[LDA] Sn4Zn4Te7Se (#8) (remark: doubtful: it includes the strain energy of another functional's geometry): ΔH_mix relative to SnZnSe2 (Pmn21) and SnZnTe2 (Pmn21) = 7.612 meV/atom